sodium copper trifluoride (space group P2_1/c), (111) surface plane, top layer 2 F, then F | r²SCAN | E_surf: 0.37 J m-2
Rb2PbCr2O8 (space group R-3m), (01-12) surface plane, top layer O, then Rb, from the bulk band edges | HSE | electron affinity χ: 3.22 eV
germanium(IV) sulfate (space group C2/c), V_O^×, Wyckoff position 8f (0.15, 0.42, 0.58), in the O-rich limit | r2SCAN+rVV10 | defect formation enthalpy ΔHf: 1.88 eV
Sr3MgPtO6 (space group R-3c), F_O | r2SCAN with HSE06 band edges | trap level Et − Ev (+1/0): 2.20 eV | trap depth Ec − Et (+1/0): 2.29 eV | trap level Et − Ev (0/-1): 2.58 eV | trap depth Ec − Et (0/-1): 1.91 eV
BaPt2Sb2 (space group C2/m), (110) surface, ending in Pt over BaPtSb | r²SCAN | tensile surface stress τ averaged over in-plane directions: 1.9 N/m
Y2NiCu (space group Amm2), (011) surface plane, top layer Y, then Cu | r²SCAN | workfunction: 2.60 eV
UCoGa (space group P-62m), (10-10) surface, ending in half a plane of UCoGa over Ga | r²SCAN | vertical relaxation of surface cobalt (negative towards the centre of the slab): -0.57 Å | vertical relaxation of surface uranium (negative towards the centre of the slab): -0.06 Å | vertical relaxation of surface gallium (negative towards the centre of the slab): 0.03 Å
MgxZn1−xTe (x = 0.886) (space group P6_3mc), chemically disordered alloy | r2SCAN+rVV10 | formation energy from the elements: -0.97 eV atom⁻¹
CdxSn1−xS (x = 0.75) (space group P6_3mc), chemically disordered alloy | r2SCAN+rVV10 (remark: The cell didn't keep the structure that is given, since its atoms moved up to 2.0 Å from their sites and it was strained by 5%, so its values are those of a distorted form) | average length of the cadmium–sulfur bonds in this structure: 2.55 Å | average length of the tin–sulfur bonds in this structure: 2.80 Å
GaAlN2 (space group I-42d), Si_Ga | HSE | trap level Et − Ev (+1/0): 4.18 eV | trap depth Ec − Et (+1/0): 0.05 eV
Ag2InBSe4 (space group I-4), V_B^×, under boron-rich conditions | r²SCAN | defect formation enthalpy ΔHf: 2.14 eV
Cu2GaAlTe4 (space group I-42m), (101) surface plane, top layer Ga, then Te, from the bulk band edges | r2SCAN+rVV10 | ionisation energy: 4.91 eV
Na2Cu2ZrS4 (space group C2/m), (010) surface plane, top layer Na2Cu2ZrS4, then Na2Cu2ZrS4, from the bulk band edges | r²SCAN | ionisation energy: 3.68 eV
defect chalcopyrite zinc gallium telluride (space group I-4), Al_Zn, growth conditions giving the lowest defect formation energy | r2SCAN+rVV10 with HSE06 band edges (remark: further charges may be stable) | formation energy at the VBM for charge state +1: -0.64 eV
BiSb3Te6 (space group R-3m), tellurium hopping between interstitial positions, path: the easiest | HSE06 on a learned potential's paths | migration energy barrier: 0.26 eV
La3Si6N11 (space group P4bm), (111) surface plane, top layer 2 N, then 2 Si, from the bulk band edges | HSE | electron affinity χ: 2.03 eV